Computed values

tetragonal K4CdO2F2 in I4/mmm, No. 139; r²SCANh; ΔE_f -1.97 eV atom⁻¹
hexagonal CaAuSi in P-6m2, No. 187, without spin polarization; r²SCAN; density 6.72 g cm⁻³; crystal binding energy relative to isolated atoms 4.11 eV atom⁻¹; DOS at E_F 0.39 per eV per atom
trigonal Rb3Sn2I9 in P3m1, No. 156; r²SCAN+rVV10; ΔE_f -0.99 eV atom⁻¹
tetragonal CeCr2Si2N in P4/mmm, No. 123; GGA-PBE; magnetic moment per atom 0.00 μB/atom
orthorhombic UIrSi in Pnma, No. 62; r²SCAN; maximum atomic magnetic moment μ_max 1.89 Bohr magnetons; magnetisation μ_0M 0.00 T; magnitude of the spin polarisation of the Fermi-level density of states 0.0 %; energy by which FM order is favored over the best competing order -58 meV per magnetic atom
cubic NaBa2AgH6 in Fm-3m, No. 225; AFQMC on cohesion (against r²SCAN); auxiliary-field quantum Monte Carlo correction to the cohesive energy -0.06 eV atom⁻¹
BiMnSe2Cl in C2/m; r²SCAN+rVV10; ΔE_f -0.89 eV atom⁻¹
rhombohedral Ge4SbAsTe4 in R-3m, No. 166; r²SCAN+rVV10; magnetic moment per atom 0.00 μB/atom
rhombohedral SrMnN2 in R-3m, No. 166; r²SCAN; density 5.87 g cm⁻³; energy relative to competing phases 260 meV/atom; crystal binding energy relative to isolated atoms 4.23 eV atom⁻¹
hexagonal lithium peroxide in P63/mmc, No. 194; GGA-PBE; rigidity modulus 47 GPa; Young's modulus (Y) 117 GPa
hexagonal La2ZnSi3 in P-6m2, No. 187; r²SCAN; rigidity modulus 57.1 GPa; Young's modulus (Y) 139 GPa
cubic CaCdC in F-43m, No. 216; r²SCAN; magnetic moment per atom 0.00 μB/atom
orthorhombic TlU2Se6 in Immm, No. 71; r²SCAN; density 7.67 g cm⁻³; energy relative to competing phases 5 meV/atom; crystal binding energy relative to isolated atoms 4.32 eV atom⁻¹; DOS at E_F 0.11 per eV per atom
rhombohedral Ni2AuSn2Sb2 in R-3m, No. 166; r²SCAN; cell volume per atom 20.2 A^3/atom
orthorhombic LiCr2O4 in Pmc21, No. 26; r²SCAN; ΔE_f -2.33 eV atom⁻¹
hexagonal Ra2FeRuO6 in P-6m2, No. 187; r²SCAN+U; ΔE_f -2.16 eV atom⁻¹